When the entrance-channel complex of the gas-phase ScBr3 + SiH2Cl2 → ScHBr2 + SiHBrCl2 exchange reaction (singlet) is calculated with ωB97M-V//ωB97X-D3(BJ) (remark: not checked against measurements), the ΔH_298 with respect to the isolated reactants is -67.8 kJ mol⁻¹. When an O atom (bonded to 4 Zn; 2.99 Å from the defect) at an O vacancy (charge +2; the missing O was bonded to 1 In and 4 Zn; nearest metals Zn at 2.0 Å, Zn at 2.1 Å, Zn at 2.3 Å, In at 2.4 Å and Zn at 3.0 Å) in amorphous In-Zn-O with In:Zn = 1:3 is calculated with HSE06 on r2SCAN geometries (remark: such values missed their lab check; a learned potential made the glass; includes a lasting rearrangement of the glass; the sign means little, as η is near 1), the ¹⁷O quadrupole coupling C_Q (eQV_zz/h) is -2.53 MHz. When substitutional N on the As site at the B-core 30° Shockley partial in boron monoarsenide in F-43m, #216 (Burgers vector 1/6⟨112⟩, line along ⟨110⟩, glide plane (111), core structure: glide set, with its core atoms paired along the line, one defect per 13.5 Å of line) is calculated with dielectric-dependent r2SCAN hybrid on r2SCAN geometries (remark: the same calculation in r2SCAN missed its lab check in Si), the binding energy to the dislocation in charge state 0 (positive = attractive) is 0.75 eV. When gaseous SnH2(CO) (name: carbonyldihydridotin) is calculated with CCSD(T)//ωB97X-D3(BJ) (remark: not checked against measurements), the AEA (anion consists of loosely bound fragments) is 0.86 eV and the anion VDE (anion is a weakly bound complex of fragments) is 1.23 eV. We ran r2SCAN+rVV10 on a single Al adatom at a B-type step on Al(111) with Ta in every other edge site (remark: this method missed its lab check on metal adatoms; the added element's arrangement is assumed) and found that its adsorption energy at the step foot, relative to the free atom (negative = bound) is -3.947 eV. We ran RPBE on isolated Au_ad on Ag(111) (biaxial tension, ε = 3%) (remark: the same calculation in r2SCAN+rVV10 missed its lab check on metal adatoms) and found that its adatom adsorption energy E_ads (gas-phase atom as zero, negative if bound) is -2.226 eV. We ran rev-vdW-DF2 on N at a subsurface interstitial site of Al-terminated NiAl(100) (1.5 N atoms/nm², most stable site 2.15 to 4.3 Å deep) and found that its wavenumber ν̃ of the lowest of three localised nitrogen vibrations in a static lattice is 420 cm-1, its wavenumber ν̃ of the second highest of three localised nitrogen vibrations in a static lattice is 447 cm-1 and its frozen-host frequency of the hardest of the three vibrational modes of the nitrogen atom is 660 cm-1. When a Cl atom (bonded to Mo; Cl-Mo 2.29 Å) of intact adsorbed MoOCl4 on pristine monoclinic ZrO2(-111) (coverage 0.75 per nm²) is calculated with PBEsol ΔSCF on r2SCAN+rVV10 geometries (remark: its lab check passed, but had no case like this; partly dissociated, with a bond stretched by over 18%; less sure, as electrons probably drifted into a level that the hole pulls down), the binding energy Eb of the chlorine 2p3/2 level with respect to the vacuum level of the surface without adsorbates (calibrated to one measured line) is 203.62 eV.